First-principles data

With HSE06 hybrid DFT, we obtain for La$_{3}$GaO$_{6}$ [Cmc2$_{1}$, #36] a theoretical least direct gap of 5.62 eV and a theoretical band gap with spin-orbit coupling of 5.47 eV.